[binary-encounter-Bethe (BEB) theory on G0W0 levels//ωB97X-D3(BJ)] gaseous GaCl(NMe3), name: chloro(trimethylamine)gallium (remark: not checked against measurements): electron kinetic energy at the ionisation cross-section peak (E_peak) = 71 eV
[binary-encounter-Bethe (BEB) theory on G0W0 levels//ωB97X-D3(BJ)] gaseous CBrI, name: bromoiodomethylene (remark: not checked against measurements): electron kinetic energy at the ionisation cross-section peak (E_peak) = 59 eV
[binary-encounter-Bethe (BEB) theory on G0W0 levels//ωB97X-D3(BJ)] gaseous InCl(OtBu), name: (tert-butoxo)chloroindium (remark: not checked against measurements): electron kinetic energy at the ionisation cross-section peak (E_peak) = 75 eV
[binary-encounter-Bethe (BEB) theory on G0W0 levels//ωB97X-D3(BJ)] gaseous Al(O2CH)2, name: bis(formato)aluminium (remark: not checked against measurements): electron kinetic energy at the ionisation cross-section peak (E_peak) = 88 eV